| formula | space group | system | theory | remark | result |
|---|---|---|---|---|---|
| epsilon-silver vanadium oxide | - | S incorporated on the O sublattice (site 2 of 6), 9.09% S substitution | HSE06 | - | average distance from the impurity site to the 2 nearest atoms 2.234 Å; relative change in volume per atom 24.69 % |
| cubic BaSnO3 | Pm-3m | S substituting for O, 16.7% S | HSE06 | - | average distance from the impurity site to the 2 nearest atoms 2.461 Å; relative change in volume per atom 12.32 % |
| Nb1 Rb1 S3 | Cm | Bi incorporated on the S sublattice (site 3 of 4), sublattice concentration 1/18 | PBEsol | doubtful: the result may have an error that comes from the set-up or the analysis | average distance from the impurity site to the 2 nearest atoms 2.822 Å |
| TiO2(B) | C2/m | As substituting for O (site 2 of 4), 1 in 24 | HSE06 | doubtful: a label or description may not fit the structure that was computed | average distance from the impurity site to the 2 nearest atoms 2.291 Å |
| In1 N1 Ti3 | Pm3̄m | Zr incorporated on the Ti sublattice, 8.33% Zr substitution | r2SCAN | doubtful: the cells may differ in a second way, such as a distortion that only some of them made, so their differences needn't come from the stated change | average distance from the impurity site to the 2 nearest atoms 2.296 Å |
| strontium gallium tantalate (Sr₂GaTaO₆) | Fm3̄m | P incorporated on the O sublattice, sublattice concentration 1/18 | HSE06 | doubtful: the cell's symmetry or starting geometry may have kept it from a lower structure | average distance from the impurity site to the 2 nearest atoms 2.392 Å; relative change in volume per atom 7.701 % |
| nickel pyrovanadate (Ni₂V₂O₇) | C2/m | S incorporated on the O sublattice (2-fold site), sublattice concentration 1/21 | r2SCAN | doubtful: the cells may differ in a second way, such as a distortion that only some of them made, so their differences needn't come from the stated change | average distance from the impurity site to the 2 nearest atoms 2.317 Å |
| delafossite CuAlO2 | R-3m | Fe substituting for Cu, 25% Fe | r2SCAN | doubtful: the run may have ended in a false, metastable or unconverged electronic or spin state | average distance from the impurity site to the 2 nearest atoms 1.871 Å |
| Ca1 O6 Te1 Zn2 | R3 | F incorporated on the O sublattice (site 1 of 2), sublattice concentration 1/24 | HSE06 | doubtful: the result may have an error that comes from the set-up or the analysis | average distance from the impurity site to the 2 nearest atoms 2.140 Å |
| double perovskite Sr2AlTaO6 | Fm-3m | S substituting for O, 16.7% S | HSE06 | - | average distance from the impurity site to the 2 nearest atoms 2.546 Å; relative change in volume per atom 29.64 % |
| double perovskite Sr₂CoNbO₆ | Fm3̄m | Cl incorporated on the O sublattice, sublattice concentration 1/24 | r2SCAN | - | average distance from the impurity site to the 2 nearest atoms 2.359 Å; relative change in volume per atom 9.528 % |
| Cs2V5O13 | I4mm | Cl substituting for O (site 4 of 4), 1 in 26 | HSE06 | doubtful: a label or description may not fit the structure that was computed | average distance from the impurity site to the 2 nearest atoms 2.672 Å |
| Ba2 O6 Sn1 Zr1 | Fm3̄m | P incorporated on the O sublattice, sublattice concentration 1/24 | r2SCAN | - | average distance from the impurity site to the 2 nearest atoms 2.362 Å; relative change in volume per atom 3.824 % |
| Ba1 Se2 Te1 | P4mm | Bi incorporated on the Se sublattice, 12.5% Bi substitution | PBEsol | - | average distance from the impurity site to the 2 nearest atoms 3.103 Å; relative change in volume per atom 3.268 % |
| Fe1 O6 Sr2 Ta1 | Fm3̄m | F incorporated on the O sublattice, sublattice concentration 1/24 | r2SCAN | not the ground state; doubtful: the run may have ended in a false, metastable or unconverged electronic or spin state | average distance from the impurity site to the 2 nearest atoms 2.104 Å |
| double perovskite Ba₂CoWO₆ | - | N incorporated on the O sublattice, 16.7% N substitution | PBEsol | - | average distance from the impurity site to the 2 nearest atoms 1.852 Å; relative change in volume per atom -2.046 % |